Calculated properties

Q: What does PBEsol ΔSCF on r2SCAN+rVV10 geometries give for a surface Ru atom (bonded to H and 9 Ru; 1.2 Å below the adsorbate-free surface's top heavy atom) beside reacted HBr (split into Br (on Ru) and H (on Ru)) on O(2×2)/Ru(0001) surface with hcp-site O at 1/4 ML coverage (coverage 0.99 per nm²) (remark: other products may be lower)?
A: The Fermi-referenced Ru 3d5/2 XPS binding energy calibrated to a single measured peak is 279.49 eV and the binding energy offset of the ruthenium 3d5/2 photoemission peak from the substrate's own peak is -0.50 eV.